formula & space group & system & theory & remark & result \\
\hline
Mn$_3$Sn$_2$S$_2$ & No. 166 & neutral v$_{\mathrm{S}}$, calculated in a cell of 28 atoms & TM & - & total spin moment m$_s$ of the cell 20 Bohr magnetons; largest atomic spin magnetic moment 1.847 Bohr magnetons \\
Ag$_5$InF$_8$ & No. 82 & neutral O$_{\mathrm{i}}$, calculated in a cell of 28 atoms & PBEsol+D3(BJ) & - & total spin moment m$_s$ of the cell 2.073 Bohr magnetons; largest atomic spin magnetic moment 0.676 Bohr magnetons \\
InSiS$_3$ & - & neutral Si$_{\mathrm{In}}$ in a sheet, calculated in a cell of 30 atoms & LAK & - & total spin moment m$_s$ of the cell 1 Bohr magnetons; largest atomic spin magnetic moment 0.235 Bohr magnetons \\
SrCaU$_2$O$_8$ & No. 10 & neutral v$_{\mathrm{O}}$ (site 3 of 4), calculated in a cell of 24 atoms & r2SCAN & - & total spin moment m$_s$ of the cell 2 Bohr magnetons; largest atomic spin magnetic moment 0.798 Bohr magnetons \\
alpha-Ga2O3 & R-3c & Au substituting for Ga, 1 in 16 & PBEsol+SOC & - & total spin moment m$_s$ of the cell 1.951 Bohr magnetons; largest atomic spin magnetic moment 0.849 Bohr magnetons; magnitude of the largest atomic orbital magnetic moment 0.287 Bohr magnetons \\
Al5PSb4 & I-4 & neutral P vacancy, 40-atom cell & LDA & - & total spin moment m$_s$ of the cell 0.995 Bohr magnetons; largest atomic spin magnetic moment 0.158 Bohr magnetons \\
CsHSe & No. 160 & Sb$_{\mathrm{Se}}$, 1 in every 16 substituted & PBEsol & - & total spin moment m$_s$ of the cell 1 Bohr magnetons \\
BeTe & F-43m & Si substituting for Te, 1 in 27 & r2SCAN & doubtful & total spin moment m$_s$ of the cell 2 Bohr magnetons \\
Li$_7$TaO$_6$ & No. 146 & Al$_{\mathrm{Li}}$ (site 1 of 3), 1 in every 14 substituted & PBEsol+SOC & - & total spin moment m$_s$ of the cell 1.965 Bohr magnetons; largest atomic spin magnetic moment 1.098 Bohr magnetons; magnitude of the largest atomic orbital magnetic moment 0.279 Bohr magnetons \\
zincblende mercury selenide & - & W$_{\mathrm{Hg}}$, 1 in every 16 substituted & r²SCAN+rVV10 & doubtful: the moment doesn't fit the electron count, so bands are partly filled on this k-mesh & total spin moment m$_s$ of the cell 1.407 Bohr magnetons; largest atomic spin magnetic moment 0.885 Bohr magnetons \\
SrZrGe$_2$O$_7$ & No. 5 & Sb$_{\mathrm{Ge}}$, 1 in every 6 substituted & r²SCAN+D3(BJ) & - & total spin moment m$_s$ of the cell 1 Bohr magnetons; largest atomic spin magnetic moment 0.179 Bohr magnetons \\
Li$_4$NbFe$_3$O$_{12}$ & No. 3 & neutral v$_{\mathrm{Fe}}$ (site 2 of 3), calculated in a cell of 40 atoms & r2SCAN & not the ground state & total spin moment m$_s$ of the cell 20 Bohr magnetons; largest atomic spin magnetic moment 2.262 Bohr magnetons \\